Simulation summary

Formula  Space group  Method  Theoretical minimum direct band gap [eV]
Rb$_2$PdF$_3$Cl  Amm2  HSE  3.799